Simulation summary

Compound	Space group	Method	L* (CIELAB colour)	Redness (a*)	b*	CIELAB chroma C*
Y2MgCBi	P4/mmm	r2SCAN	69	-2	-1	2
tetragonal Ta5GaGe2	I4/mcm, tetragonal	r2SCAN	76	0.00	4	4